* Pb2SiGe3 in Cm: r²SCAN formation energy 0.19 eV/atom
* Rb2VF4 in I4/mmm: WC (remark: doubtful: it includes the strain energy of another functional's geometry) formation energy -2.81 eV/atom
* CaMgS2 in P4/mmm: r²SCAN formation energy -1.99 eV/atom
* Y2NiMg in P4/mmm: PBEsol formation energy -0.23 eV/atom
* Li2ZnSiTe4 in I-42m: optB88-vdW formation energy -0.52 eV/atom
* lanthanum sulfobromide in P4/nmm: HSE06+D3(BJ) (remark: doubtful: it includes the strain energy of another functional's geometry) formation energy -2.52 eV/atom
* HfVN2 in Pmmn: HSE06 (remark: not the ground state; doubtful) formation energy -1.36 eV/atom
* Sc2Te2Se in Cc: r²SCAN formation energy -1.57 eV/atom
* Ti2RhC in P63/mmc: PBEsol formation energy -0.78 eV/atom
* SnCd2Zn2Te5 in R3m: LDA formation energy -0.26 eV/atom
* MgCdHgSe3 in Cm: r²SCAN-L (remark: doubtful: it includes the strain energy of another functional's geometry) formation energy -0.75 eV/atom
* CsHSe in P21/m: SG4 formation energy -0.67 eV/atom; vs measured: CsHSe (Pm-3m): formation enthalpy = -36.7 kcal/mol, or -0.53 eV/atom (298 K)